Crystal  Case  Theory  Remark  Result
CH2ICHO adsorbed on Ru(0001)  -  optB88-vdW//rev-vdW-DF2  the same calculation in rev-vdW-DF2 missed its lab check on binding energies; some starts fell apart, so it may be short-lived  harmonic free energy of adsorption at 10 Pa (200 °C) -0.64 eV; harmonic free energy of adsorption at 10 Pa (300 °C) -0.35 eV; harmonic free energy of adsorption at 10 Pa (400 °C) -0.07 eV
amorphous Si3N4, surface groups: 4.3 NH2/nm² + 4.3 NH/nm²  reaction Mo(PhEt)2 → Mo(PhEt)* + PhEt (Mo(PhEt)2 = bis(ethylbenzene)molybdenum) at a full inhibitor layer of acetylacetone (enol) (bound by Hacac + NH2* → C5H7O2* + NH3; 3.4 per nm²), less one molecule per cell,, 1.16 nm² supercell  optB88-vdW//r²SCAN+rVV10  not checked against measurements; its edge-sharing tetrahedra may be unusually reactive; one patch of a glass that a learned potential made; the slab has a lower form  reaction energy (from the separated reactants to the separated products) 2.02 eV